Calculated properties

| formula | space group | case | experiment | theory | remark | electron band mass [m_e] |
|---|---|---|---|---|---|---|
| Bi4SSeTe4 | R3m, #160 | - | - | r2SCAN+rVV10 | - | 0.22 |
| SrBi2O4 | C2/m | at 2 GPa | - | rev-vdW-DF2 | - | 0.45 |
| C2N4O4S3 | C2/c | at 1.5 GPa | - | SCAN+rVV10 | - | 2.60 |
| RbNiO6I | P312 | at 4.5 GPa | - | r2SCAN meta-GGA | - | 2.83 |
| PtS2 | P63mc, #186 | constrained to the PbS2 lattice | - | r2SCAN+rVV10 | - | 0.41 |
| Mg2SiO4 | P-3m1, #164 | -0.8% (0001) biaxial strain | - | DFT (PBEsol) | - | 0.40 |
| InAsSSe2 | P3m1, #156 | - | - | rev-vdW-DF2 | - | 0.19 |
| BaNa4As2 | R-3m, #166 | +2% (10-10) biaxial strain | - | DFT (PBEsol) | - | 0.07 |
| rocksaline WMgN2 | - | - | - | MS2 | doubtful | 0.65 |
| Sn5HfN8 | R-3m, #166 | - | - | WC | - | 0.11 |
| MoCa2SrN4 | Pmn21, #31 | P = 8 GPa | - | N12 | doubtful | 1.50 |
| Li3PO4 | I-42m, #121 | - | - | HSE06 hybrid DFT | - | 0.61 |
| PtCaO3 | P63mc, #186 | - | - | HLE17 | doubtful | 6.05 |
| SiO2 | P42/mnm, #136 | constrained to the GeO2 lattice | SiO2 (amorphous): electron mass 0.5 m_e (film, tunnelling effective mass, thermally grown thin oxide, Fowler-Nordheim tunnelling) | WC | - | 0.29 |
| AuIrS4 | P2/m, #10 | - | - | TASK | - | 0.48 |
| CH3Cl3Sn | Pnma, #62 | - | - | DFT-LDA | - | 0.70 |
| CaSr2B6O12 | R-3, #148 | constrained to the Ba2CaB6O12 lattice | - | DFT (PBEsol) | - | 0.55 |
| C12H4F4Cl2Se2 | P-1, #2 | - | - | DFT-LDA | doubtful | 3.95 |
| Al4Ga2As5P | P3m1, #156 | - | - | r2SCAN meta-GGA | - | 0.13 |
| Zn2Cu4SiGeS8 | C2, #5 | +1% [010] uniaxial strain | - | r2SCAN meta-GGA | - | 0.26 |
| tetragonal tungsten bronze Nb5LaK2O15 | P4/mbm, #127 | under biaxial strain of -3.6% in the (001) plane, other dimensions fixed | - | BEEF-vdW | - | 0.72 |
| InKS | Cmcm, #63 | - | - | MVS | - | 0.20 |
| Sn2MgSrO6 | R3, #146 | constrained to the MgCdSn2O6 lattice | - | r2SCAN meta-GGA | - | 0.34 |
| CuSrSeF | P4/nmm, #129 | +1.5% (001) biaxial strain | - | r2SCAN meta-GGA | - | 0.28 |
| AlAsSSe3 | P1, #1 | - | - | DFT (PBEsol) | - | 0.48 |
| SnLi2GeS4 | Cm, #8 | under biaxial strain of -1.5% in the (100) plane, other dimensions fixed | - | r2SCAN meta-GGA | doubtful | 0.52 |
| Mg2HfGeO6 | R3 | +1.2% uniaxial strain along [0001] | - | DFT (PBEsol) | - | 0.45 |
| BaHSeI | P63mc, #186 | constrained to the BaHSI lattice | - | LAK | - | 0.73 |
| In3Al3P4As2 | P3m1 | - | - | MS0 | doubtful | 0.12 |
| KTaO3 | Pm-3m | - | electron mass 0.8 m_e (perovskite, density-of-states, Seebeck coefficient) | WC | - | 0.39 |
| NiMg2O4 | Cmmm, #65 | - | - | DFT (PBEsol) | doubtful | 1.08 |
| As2S3 | P21/m, #11 | - | - | r2SCAN+D4 | - | 0.14 |